Q: What does PBEsol ΔSCF on r²SCAN geometries give for the (Sn(Ge)–Li(i)) defect complex in α-germanium (at the measured lattice, charge +1, atom: Ge with 3 Ge at 2.43 to 2.47 Å, 1 Li at 2.56 Å and 1 Sn at 2.63 Å, 2.6 Å from the defect) (remark: such values missed their lab check; one k-point can split like atoms by about 0.3 eV)?
A: The Ge 2p core-level shift relative to the perfect crystal is 0.23 eV.